Calculated properties

At the DFT-PBEsol level, monoclinic ordered Si0.375Ge0.625 in Pm shows a density of 4.266 g/cm3, an average nearest-neighbor distance of 2.401 angstrom, a cell parameter a of 6.822 angstrom, a cell length b of 3.945 angstrom, a unit cell dimension c of 12.94 angstrom and a conventional unit cell angle β of 90.02 °.
According to DFT-PBE, tetragonal rutile VO2 (ferromagnetic (110) planes stacked antiferromagnetically) has a density of 4.616 g/cm3 and an average nearest-neighbor distance of 1.917 angstrom. Experiment gives VO2 (C4 (rutile type), P42/mnm) a density of 4.65 g/cm³.
According to DFT-PBEsol, β′-AgMg has a density of 6.195 g/cm3, an average nearest-neighbor distance of 2.844 angstrom, a cell parameter a of 3.284 angstrom and an average distance from the Ag site to its 8 nearest neighbors of 2.844 angstrom. Experimentally, it has a density of 6.042 g/cm³ (single crystal, 298 K) and a = 3.287 Å (CsCl type (B2)).
According to DFT-PBEsol, CoCu in Fd-3m has a density of 9.285 g/cm3, an average nearest-neighbor distance of 2.493 angstrom and a cell parameter a of 7.050 angstrom.
At the DFT-PBE level, AlInO3 in P63/mmc shows a density of 5.609 g/cm3, an average nearest-neighbor distance of 1.958 angstrom, a cell parameter a of 3.286 angstrom, a unit cell dimension c of 12.02 angstrom and an average distance from the Al site to its 5 nearest neighbors of 1.898 angstrom.
According to DFT-PBE, rhombohedral Mg7Se2Te5 in R3m has a density of 3.561 g/cm3, an average nearest-neighbor distance of 2.718 angstrom, a cell parameter a of 4.495 angstrom, a unit cell dimension c of 77.23 angstrom and an average distance from the Mg site to its 4 nearest neighbors of 2.757 angstrom.
According to DFT-PBEsol, Ag3Cu3SnBi in Pmm2 has a density of 10.22 g/cm3, an average nearest-neighbor distance of 2.708 angstrom, a cell parameter a of 4.464 angstrom, a cell length b of 5.862 angstrom, a unit cell dimension c of 5.229 angstrom and an average distance from the Bi site to its 12 nearest neighbors of 2.982 angstrom.
At the DFT-PBEsol level, orthorhombic Hg3S2Se in Imm2 shows a density of 7.790 g/cm3, an average nearest-neighbor distance of 2.561 angstrom, a cell parameter a of 4.212 angstrom, a cell length b of 12.65 angstrom, a unit cell dimension c of 5.960 angstrom and an average distance from the Hg site to its 4 nearest neighbors of 2.582 angstrom.
At the DFT-PBEsol level, CaCdSnH2 in P3m1 shows a density of 5.267 g/cm3, an average nearest-neighbor distance of 2.024 angstrom, a cell parameter a of 4.678 angstrom, a unit cell dimension c of 4.546 angstrom and an average distance from the Ca site to its 6 nearest neighbors of 2.707 angstrom.
At the DFT-PBEsol level, tetragonal ZrAl2MgO6 in P4/mmm shows a density of 4.639 g/cm3, an average nearest-neighbor distance of 1.952 angstrom, a cell parameter a of 3.601 angstrom, a unit cell dimension c of 7.328 angstrom and an average distance from the Mg site to its 12 nearest neighbors of 2.656 angstrom.
At the DFT-PBEsol level, tetragonal Ni3Cu3Mn2 in P4mm shows a density of 8.726 g/cm3, an average nearest-neighbor distance of 2.484 angstrom, a cell parameter a of 3.587 angstrom, a unit cell dimension c of 7.047 angstrom and an average distance from the Cu site to its 12 nearest neighbors of 2.539 angstrom.
At the DFT (LDA) level, hexagonal VTa2N3 in P-6 shows a density of 12.24 g/cm3, an average nearest-neighbor distance of 2.033 angstrom, a cell parameter a of 5.048 angstrom, a unit cell dimension c of 2.796 angstrom and an average distance from the V site to its 6 nearest neighbors of 2.056 angstrom.
At the DFT-PBE level, tetragonal Nb2S5 in I4/mmm shows a density of 2.369 g/cm3, an average nearest-neighbor distance of 2.336 angstrom, a cell parameter a of 6.500 angstrom, a unit cell dimension c of 11.48 angstrom and a shortest Nb–X distance (X any atom) of 2.292 angstrom.
According to DFT-PBE, orthorhombic Au2MgSiS4 in Pmn21 has a density of 5.099 g/cm3, an average nearest-neighbor distance of 2.244 angstrom, a cell parameter a of 7.736 angstrom, a cell length b of 7.505 angstrom, a unit cell dimension c of 6.446 angstrom and an average distance from the Au site to its 4 nearest neighbors of 2.618 angstrom.
According to DFT-PBEsol, CsCl-type MgY has a density of 3.545 g/cm3, an average nearest-neighbor distance of 3.254 angstrom, a cell parameter a of 3.757 angstrom and an average distance from the Mg site to its 8 nearest neighbors of 3.254 angstrom. In experiments on it, a = 3.8 Å (cubic, phase in as-cast multiphase Mg-Ca-Mn-Zr-Y alloy, XRD).
At the DFT-r2SCAN level, orthorhombic Ga2InN3 in C222 shows a density of 6.470 g/cm3, an average nearest-neighbor distance of 1.991 angstrom, a cell parameter a of 4.661 angstrom, a cell length b of 13.95 angstrom and a unit cell dimension c of 4.677 angstrom.